When ZrTaSiGe [Pm] is calculated with PBEsol, the average Ta-site bond length (7 nearest neighbors) is 2.707 Å.
When ZrTaSi2 [Pm, no. 6] is calculated with PBEsol, the average Ta-site bond length (7 nearest neighbors) is 2.670 Å.